{"formula": "Ca₅Ag₄Zn", "case": "(101)-oriented film, around 7 Å thick, {510} surface in the parent cubic setting, substitutional Cu on the outermost Ag sites", "xc": "HSE06", "mean density of states in a window of roughly ±0.2 eV centred on EF [states/eV per atom]": 0.449}
{"formula": "BaAgBi", "sg": "P6̄m2, No. 187", "case": "(112̄0) facet, film thickness 7.3 Å", "xc": "r2SCAN+SOC", "mean density of states in a window of roughly ±0.2 eV centred on EF [states/eV per atom]": 0.243}
{"formula": "In₂Ga₂N₃As", "sg": "R3m, No. 160", "xc": "r2SCAN", "mean density of states in a window of roughly ±0.2 eV centred on EF [states/eV per atom]": 0.063}
{"formula": "Ti₅TaIn₄", "sg": "P4/mmm, No. 123", "case": "(101) facet, film thickness 11.7 Å", "xc": "HSE06", "mean density of states in a window of roughly ±0.2 eV centred on EF [states/eV per atom]": 0.617}